Calculated properties

We ran vdW-DF-C09 on tin incorporated on the bismuth sublattice (Sn_Bi) in rhombohedral strontium bismuth oxide Sr3BiO6 in R-3, no. 148 (substituted fraction x = 1/4) and found that its electronic DOS in a window of about ±0.4 eV centered on the Fermi energy is 1.133 states/eV per atom.
We ran SOGGA on monoclinic cadmium zinc phosphide CdZn2P2 in C2/m, no. 12 and found that its average volume per atom is 17.5 Å³/atom.
When monoclinic ordered SrAl0.5In0.5 in Cm, no. 8 is calculated with r2SCAN+D4, the electronic DOS in a window of about ±0.4 eV centered on the Fermi energy is 0.620 states/eV per atom.
When undoped VN (NaCl type, Fm-3m) is measured, the band gap is 0 eV (a metal, no gap). When lead incorporated on the vanadium sublattice (Pb_V) in tetragonal vanadium nitride VN in I41md, no. 109 (substituted fraction x = 1/18) is calculated with hybrid DFT (HSE06) (remark: doubtful: a hybrid seldom loses a moment, so this one has probably kept a false state from its start), the calculated maximum bandgap in the neighbourhood of the Fermi energy is 0.358 eV, the calculated HOMO-LUMO gap is 0.000 eV, the net spin magnetization integrated over the cell is 0.000 μB and the highest spin magnetic moment among all atomic sites is 0.002 μB.
When a (1 0 0)-oriented surface of tetragonal barium ruthenium iridium germanide BaRuIrGe2 in I-4m2, no. 119 (t_film = 8.5 Å) is calculated with HISS, the IP is 3.93 eV.
We ran DFT-PBEsol on Si substituting for Bi in BaBi3 in Pm-3m (1 in 24) (remark: doubtful) and found that its electronic DOS in a window of about ±0.4 eV centered on the Fermi energy is 0.536 states/eV per atom.
When aluminum incorporated on the zinc sublattice (Al_Zn) (next to 3 S and 1 Te) in monoclinic ordered Cd0.5Zn0.5S0.75Te0.25 in Pm, no. 6 (substituted fraction x = 1/8) is calculated with DFT (r2SCAN), the energy of substitution is 0.75 eV.
We ran hybrid DFT (HSE06) on Ti substituting for Y in Y2C3N6 in R-3c (1 in 8) and found that its calculated HOMO-LUMO gap is 2.603 eV, its net spin magnetization integrated over the cell is 1 μB and its highest spin magnetic moment among all atomic sites is 0.874 μB.